Computed values

Formula; System; Functional; Remark; Result
the reaction CH3C(C)CCH* → CH3CC* + CHC* on Ru(0001); -; r²SCAN+rVV10//rev-vdW-DF2; not checked against measurements; energy of reaction with all species adsorbed separately -0.05 eV
reaction Mo(N(CH3)2)4* → Mo(CH3NCH2)(N(CH3)2)3* + H* on Mo(321); -; rev-vdW-DF2; this method puts whole depositions too far uphill; energy of reaction with all species adsorbed separately -0.79 eV
reaction cod* + O* → cyclo[CH2CH2CHCHCH2CHCHCH]* + OH* on Rh(211); cod: 1,5-cyclooctadiene; optB88-vdW//rev-vdW-DF2; not checked against measurements; energy of reaction with all species adsorbed separately -0.48 eV
the reaction CHCO* → CH* + CO* on Ir(111); -; optB88-vdW//rev-vdW-DF2; not checked against measurements; energy of reaction with all species adsorbed separately -1.30 eV
amorphous HfO₂ surface with an OH density of 6.7 nm⁻²; reaction O-H* + MoO2Cl2 → O-MoO2Cl* + HCl (first ligand exchange), slab model with a 1.19 nm² lateral cell; r²SCAN+rVV10; "not checked against measurements; one patch of a glass that a learned potential made; other bonds change too"; "energy of the separated products relative to the separated reactants -0.52 eV; pre-desorption reaction energy, from separated reactants to adsorbed products -1.11 eV; desorption energy of the gas-phase product 0.59 eV"
SiO₂(101) surface (α-cristobalite) bearing 4.9 OH/nm² as single silanols; "reaction O-Hf(NEtMe)3* + NH3 → O-Hf(NH2)(NEtMe)2* + HNEtMe (co-reactant's ligand exchange; following O-H* + Hf(NEtMe)4 → O-Hf(NEtMe)3* + HNEtMe; the grafted Hf is bonded to one O and one OH of the surface), slab model with a 1.63 nm² lateral cell"; HSE06-D3(BJ)//r²SCAN+rVV10; "not checked against measurements; other bonds change too"; "energy of the separated products relative to the separated reactants -1.67 eV; pre-desorption reaction energy, from separated reactants to adsorbed products -0.55 eV"
reaction CoCp2* + H* → Co(Cp)* + CpH* on Co/Si-terminated CoSi(100); -; rev-vdW-DF2; this method puts whole depositions too far uphill; energy of reaction with all species adsorbed separately -2.03 eV